Calculated properties

- a-InGaZnO4 with OH coverage of 6.9 nm⁻², O atom (bonded to O, and to O of the surface) of intact adsorbed O3, coverage 0.86 × 10¹⁴ cm⁻²: r2SCAN ΔSCF on r2SCAN+rVV10 geometries (remark: not checked against measurements; one small patch, and a learned potential made the glass; the surface is metastable, as it has a lower form; a bond of the surface opens; less sure, as electrons probably drifted into a level that the hole pulls down) O 1s binding energy minus that of O bonded to O in gaseous O3 -2.61 eV, O 1s final-state shift with respect to O bound to O in gas-phase O3 -2.66 eV
- low-cristobalite SiO2 (101) facet terminated by single silanols at 4.9/nm², O atom (in Cl3H3HfO4Ta; bonded to H and Ta) of the adsorbed product of the step Ta-O-H* + HfCl4 → Ta-O-HfCl3* + HCl (earlier: TaCl5 binds at O-H and loses Cl as HCl, then H2O replaces the grafted group's Cl with OH, releasing HCl (four times)), coverage 0.61 × 10¹⁴ cm⁻²: r2SCAN ΔSCF on r2SCAN+rVV10 geometries (remark: not checked against measurements; the product may have lower forms) ΔEB(O 1s) relative to O bound to 2 H in H2O(g) -1.37 eV, initial-state contribution to the O 1s core-level shift relative to O bonded to 2 H in gas-phase H2O 1.30 eV, O 1s final-state shift (screening part only) vs. O bonded to 2 H in H2O(g) -2.67 eV